First-principles data

1. C4PbSi3 [Cm, no. 8]: DFT-r2SCAN calculated band gap Eg 1.82 eV
2. AlNZr2 [P63/mmc, no. 194]: DFT-PBEsol DOS within ~0.2 eV of EF 0.385 states/eV per atom
3. BaGeAs2 [P3m1]: PBE+D3(BJ) average vF 2.255 10⁵ m/s
4. L12 scandium trialuminide [Pm-3m, no. 221]: DFT-PBEsol elastic tensor component C44 75.57 GPa, Poisson's ratio νH in the Hill approximation 0.184, polycrystalline longitudinal elastic wave velocity vl 7.823 km s⁻¹, transverse elastic wave velocity in the polycrystal 4.867 km s⁻¹, Debye characteristic temperature from elastic data 622.4 K; vs experiment: Poisson's ratio = 0.22 (L1_2, 298 K)
5. β-tin germanium [I41/amd, no. 141]: MS2 DOS within ~0.2 eV of EF 0.381 states/eV per atom, average vF 13.86 10⁵ m/s
6. Fe2SbTe [P-6m2, no. 187], -0.8% strain applied along the [0001] axis: DFT-PBEsol average lateral strain 0.251 %
7. C2Rh6S2Sc [Pm, no. 6], using the ScRh6C2Se2 cell parameters: DFT-PBEsol mean NN distance 2.113 Å, mean distance between the S site and its first-shell neighbors 2.333 Å
8. LiRb2Te3 [Cmcm, no. 63]: DFT-PBEsol ΔEf -0.72 eV per atom
9. sodium biselenate [P21/c, no. 14]: MACE-MPA-0+D3(BJ) (machine-learned potential) ΔEf -1.28 eV per atom; vs experiment: NaHSeO4 (phase not stated): formation enthalpy = -822.23 kJ/mol (single crystal, 298.15 K, solution calorimetry)
10. Fe2Ni [I4/mmm], at 4.5 GPa: WC net magnetization 1.82 μB/atom
11. KRbSn2O3 [R-3m], -0.8% biaxial strain in the (0001) plane: PBE+D3(BJ) E_strained − E_unstrained 0.884 meV atom⁻¹, average in-plane stress (σxx + σyy)/2 (tensile > 0) -0.787 GPa
12. layered alpha-lithium aluminium oxide: DFT (LDA) calculated band gap Eg 6.78 eV
13. BiIr2NbS8 [Pmn21, no. 31], (001) biaxial strain, ε = +1%: optB88-vdW (remark: doubtful: the gap is so narrow that the bands may be crossed or inverted) calculated band gap Eg 0.06 eV
14. HfSe8Ti2Zr [Pm, no. 6]: PBE0 (remark: doubtful: the step to a band edge, which was taken from another method's bands, may not hold here) calculated smallest direct gap 1.562 eV
15. NbS7SeW3 [P3m1, no. 156]: rev-vdW-DF2 DOS within ~0.4 eV of EF 0.210 states/eV per atom
16. niobium(IV) oxide [I41/amd, no. 141], (110) biaxial strain, ε = -1%: DFT-r2SCAN out-of-plane strain ε⊥ for the (110) orientation 0.779 %